First-principles data

Q: What does HISS give for B5 Cu3 Pt9 (P-62m)?
A: The density of states within about 0.4 eV of the Fermi level is 0.173 states/eV per atom.

Task: estimate the GGA-PBEsol result for the (110) surface of BeGeSb2 (I-42d) (4.1 Å film).
Answer: surface energy 0.66 J/m²